1. trimagnesium diphosphide(11-20) slab (space group P-3m1), 8.3 Å slab: vdW-DF-cx E_vac − E_VBM 4.22 eV
2. Mo3SnS8 (space group P-6m2): rev-vdW-DF2 E_f -0.75 eV per atom
3. corundum (aluminum(III) oxide), (0001)-oriented surface, 6.6 Å slab: HSE06@PBE E_vac − E_VBM 8.18 eV
4. WMoSi4 (space group P21/m), As substituting for Si (next to 2 Mo, 5 Si and 3 W), 1 in 16: PBEsol lattice constant a 4.531 Å, b-axis lattice constant 4.538 Å, c 7.859 Å, average of the 10 shortest interatomic distances from the doping site 2.647 Å, change in cell volume per atom 0.971 %
5. TiCoNi2Al2(010) slab (space group Amm2), 8.1 Å slab: LDA work function Φ 4.76 eV
6. HfPtSe2Te2 (space group Pm), isolated sheet, 2-layer: PBE+D3(BJ) energy of cleavage 0.55 J m-2
7. VCrO2Cl2, isolated sheet: PBEsol net spin moment 0.83 μB/atom
8. LiAg, slab cut parallel to the (110) plane, thickness ≈ 11 Å: r2SCAN DOS near E_F (about ±0.2 eV) 0.290 states/eV per atom